Computed values

According to r2SCAN0+D4, Zn₃S₂Se in P3m1, #156 has a calculated band-gap energy of 3.4 eV.
At the DFT-LDA level, cubic WO₃ shows a calculated band-gap energy of 0.4 eV. In experiments on WO3 (phase not stated), the band gap is 2.6 eV (direct).